Formula & Symmetry & Method & Result \\
\hline
fcc iridium & - & DFT-r2SCAN & formation energy 0.0 eV/atom \\
Sb$_2$Si$_2$O$_7$ & Fdd2, orthorhombic & G0W0@r²SCAN (with r²SCAN's spin-orbit coupling added) & calculated least direct gap by G0W0 with spin-orbit coupling 7.06 eV; calculated excess of the least direct gap over the band gap by G0W0 with spin-orbit coupling 0.22 eV \\